IrPtBi₄ (#10) by r²SCAN+rVV10 => electrons per atom (filled shells, Bi 6p) 3.1, band centre from the Fermi level (filled shells, Bi 6p) -3.09 eV
P4N4F8 (P21/c) by r²SCAN+rVV10 => electron density of states mass 0.59 m_e, effective density of conduction states at 300 K 1.2e+19 per cm³, distance to the next conduction band 0.59 eV, hole mass 5.4 m_e, hole density of states mass 11 m_e, effective density of valence states at 300 K 8.9e+20 per cm³
cristobalite-type BPO₄ by r²SCAN => elastic constant (C16) 0.1 GPa
AmSb₃O₉ (#63) by r²SCAN => hole mass (along c) 15 m_e
C16H12Cu2HgI4N2S (C2/c) by r²SCAN+rVV10 => mean Bader basin volume (N) 20.1 Å³, mean Bader basin volume (H) 6.4 Å³, mean Bader basin volume (Cu) 14.5 Å³, mean Bader basin volume (Hg) 26.7 Å³, mean Bader basin volume (C) 10.2 Å³, mean Bader basin volume (S) 17.6 Å³
Fe₂Pt₈In (#12) by r²SCAN => electrons per atom (filled shells, Fe 3d) 6.4, band centre from the Fermi level (filled shells, Fe 3d) -3.95 eV, electrons per atom (filled shells, Pt 5d) 9.0, band centre from the Fermi level (filled shells, Pt 5d) -3.44 eV, electrons per atom (filled shells, In 5s) 1.1, band centre from the Fermi level (filled shells, In 5s) -7.01 eV
Pt₂AlSn (#11) by r²SCAN => resistivity times mean free path along worst axis 18.8 ×10⁻¹⁶ Ω m²
C₈H₈CdN₆S₂ (#14) by r²SCAN+rVV10 => nearest neighbours (N–H) 1.02 Å, nearest neighbours (C–H) 1.08 Å, nearest neighbours (C–N) 1.17 Å, nearest neighbours (C–S) 1.63 Å, nearest neighbours (Cd–N) 2.28 Å
La₂TiPd₃As₄ (#115) by r²SCAN => volume 20 Å³ per atom
Y2Zn16Al (R3m) by r²SCAN => unscreened plasma energy of free electrons 4.35 eV, least unscreened plasma energy over polarisations 4.14 eV, lowest plasmon 12.76 eV, sunlight absorbed by an opaque piece 35 %, daylight through a 10 nm film 11 %, width of hyperbolic range 0.00 eV
Y5RhPd4 (P4/mmm) by r²SCAN => interband ε2 (0.5 eV) 36, interband ε2 (0.75 eV) 11, interband ε2 (1 eV) 11, interband ε2 (1.25 eV) 13, interband ε2 (1.5 eV) 13, interband ε2 (2 eV) 8.1
Hf₅ZnBi₃ (#193) by r²SCAN => volume 21 Å³ per atom